PBE+D3(BJ) run on Hg2MgS2Se (P3m1), (11-20) surface, 8.4 Å thick film (remark: doubtful: it includes the strain energy of another functional's geometry) finished: surface energy = 0.43 J/m²